First-principles data

1. HfPd₅ (space group F4̄3m, #216): PET-OMat-S (machine-learned potential) bulk modulus K 164 GPa
2. TaZr₂TiO₈ (space group C2/m, #12): MACE-MPA-0 (machine-learned potential) bulk modulus K 199 GPa
3. ferroelectric LiNbO₃ (space group R3c, #161): PET-OMat-S (machine-learned potential) bulk modulus K 105 GPa [measured: bulk modulus 112 GPa]
4. InScN₂ (space group P3m1, #156), fixed InGaN₂ cell: PET-OMAD-S (machine-learned potential) bulk modulus K 208 GPa
5. HfNbC₂ (space group P4/mmm, #123): PBE bulk modulus K 267 GPa
6. Li₂Pt (space group P6/mmm, #191): WC bulk modulus K 75 GPa
7. body-centered cubic V: PET-MAD-S 1.6 (machine-learned potential) bulk modulus K 122 GPa [measured: bulk modulus 161.9 GPa (298 K)]
8. CsCl-type SiRu (space group Pm-3m): PET-OMat-S (machine-learned potential) bulk modulus K 249 GPa
9. Fe₅Ni (space group P6̄m2, #187): MACE-MPA-0 (machine-learned potential) (remark: not the ground state) bulk modulus K 53 GPa
10. Cu (space group Fm-3m): PBEsol bulk modulus K 170 GPa [measured: bulk modulus 137.8 GPa]
11. Sr2Mn2ZnSn3 (space group I4mm): SevenNet-0 (machine-learned potential) bulk modulus K 27 GPa
12. GaAlSb₂ (space group P4̄m2, #115): PBE bulk modulus K 48 GPa
13. BaPd₂PAs (space group P4mm, #99): SevenNet-l3i5 (machine-learned potential) bulk modulus K 60 GPa
14. CaCdAsI (space group Pmm2, #25): PBE bulk modulus K 19 GPa
15. B2 AlRu: PET-OMat-S (machine-learned potential) bulk modulus K 195 GPa [measured: bulk modulus 208 GPa]
16. MgCdHgSe₃ (space group P3m1, #156): PBEsol bulk modulus K 50 GPa
17. Li2CdPb (space group Fm-3m): PBEsol bulk modulus K 37 GPa
18. Zr3Si3N8 (space group P-6): PET-MAD-S 1.6+D3(BJ) (machine-learned potential) bulk modulus K 112 GPa
19. YAg₂B₂C (space group I4/mmm, #139): PBEsol bulk modulus K 149 GPa
20. Mg2PCl (space group R3m): PET-OMat-S+D3(BJ) (machine-learned potential) bulk modulus K 36 GPa
21. Ti2N2O (space group Cmc21): MACE-MPA-0 (machine-learned potential) bulk modulus K 70 GPa
22. Ru3Ge (space group Pm-3m): LDA bulk modulus K 295 GPa
23. c-Si: LDA bulk modulus K 97 GPa [measured: bulk modulus 97.8 GPa]
24. Ba₂SnTiO₆ (space group Fm3̄m, #225), at a pressure of 3 GPa: PBEsol+SOC bulk modulus K 180 GPa